Computed values

At the DFT-LDA level, CsKH2I4 (space group I422) shows a ⟨ε∞⟩ of 3.389, a mean long-wavelength refractive index of 1.841 and a birefringence n∥ − n⊥ relative to the optic axis of -0.259.